## TaSi$_3$C$_4$ (space group Cm)
PBE results
cell length a: 9.743 Å
unit-cell edge length b: 2.591 Å
lattice constant c: 7.167 Å
crystal density: 6.016 g/cm^3
mean nearest-neighbour (NN) spacing: 1.792 Å
β (conventional cell): 107.1 deg

## AuBiS2 (space group P3m1)
PBEsol results
remark: doubtful
cell length a: 4.168 Å
lattice constant c: 6.923 Å

## V2CrCSb (space group Cmcm)
PBE results
cell length a: 3.085 Å
unit-cell edge length b: 11.31 Å
lattice constant c: 7.758 Å

## rutile-type CoF$_2$, +0.8% (001) biaxial strain
PBEsol results
cell length a: 4.653 Å
lattice constant c: 3.166 Å
crystal density: 4.698 g/cm^3
mean nearest-neighbour (NN) spacing: 1.993 Å
smallest first-neighbour distance of cobalt: 1.993 Å
maximum first-shell bond length around cobalt: 2.046 Å
observed: unstrained CoF2 (P42/mnm): density = 4.43 g/cm³; unstrained CoF2 (rutile, P42/mnm): a = 4.7, c = 3.19 Å

## NiCoGeSi (space group Pm)
PBEsol results
cell length a: 5.246 Å
unit-cell edge length b: 3.204 Å
lattice constant c: 5.837 Å
crystal density: 7.391 g/cm^3
mean nearest-neighbour (NN) spacing: 2.282 Å
β (conventional cell): 90.24 deg

## Fe-Cu-Sn compound Fe$_3$Cu$_7$Sn$_3$ (space group P6$_3$)
PBE results
cell length a: 7.292 Å
lattice constant c: 8.106 Å

## Y-Co-Ga compound YCoGa$_9$ (space group P6$_3$/mmc)
PBE results
cell length a: 7.629 Å
lattice constant c: 7.793 Å

## Mo4S3Se3Te2 (space group Pm)
PBE+D3(BJ) results
cell length a: 5.681 Å
unit-cell edge length b: 3.281 Å
lattice constant c: 12.71 Å
crystal density: 6.817 g/cm^3
mean nearest-neighbour (NN) spacing: 2.489 Å
β (conventional cell): 90.01 deg